Simulation summary

amorphous HfO2 surface at a coverage of 6.7 OH per nm², surface Hf atom (bonded to 6 O, and to I of the adsorbate; 3.1 Å below the adsorbate-free surface's top heavy atom) beside intact adsorbed SiI4, coverage = 0.84/nm2; r²SCAN ΔSCF on r²SCAN+rVV10 geometries (remark: its lab check passed, but had no case like this; one small patch, and a learned potential made the glass; its calibration, in a metal, may not carry over; at best metastable, as a reacted form is lower; less sure for a transition metal in a compound); EB(Hf 4f7/2) (adsorbate-free surface E_vac = 0, calibrated to one experimental line) 20.93 eV